Computed values

compound; space group; method; remark; electronic heat conductivity λe at 300 K by the Wiedemann–Franz–Lorenz law [W m-1 K-1]; K/μ; vl [km/s]; transverse elastic wave velocity vt [km/s]; vm [km/s]; ΘD [K]; κ_min [W m-1 K-1]
CuAs; P63/mmc; r2SCAN meta-GGA; metallic, and in good metals electrons carry most of the heat; 44; 3.83; 4.59; 2.02; 2.28; 270; 0.76
La3PdAl3Si2; P-62m, #189; r2SCAN meta-GGA; metallic, and in good metals electrons carry most of the heat; 6.0; 2.22; 4.75; 2.52; 2.82; 298; 0.69